Computed values

With r2SCAN+rVV10, we obtain for an S atom (bonded to 2 H, and to Si of the surface) of intact adsorbed H2S on dried a-SiO2 with strained, exposed Si atoms and 1.4 free OH groups per nm² (adsorption density 0.69 nm⁻²) (remark: one small patch, and a learned potential made the glass; the surface is metastable, as it has a lower form) a S–H bond length of 1.34 Å, an interatomic distance of the S-Si bond (adsorbate to substrate) of 2.41 Å and a vertical position with respect to the top non-H surface atom prior to adsorption of 0.7 Å.